First-principles data

Calculations on a surface O atom (bonded to 4 La; 2.3 Å below the surface's top heavy atom) of fluorinated hexagonal La2O3(0001), with 15.0 F per nm² with r2SCAN+rVV10 (remark: one of several forms of this termination; the surface is metastable, as it has a lower form) yield a minimum bond distance r_min(O–La) of 2.30 angstrom and an O-La bond length (max) of 2.40 angstrom.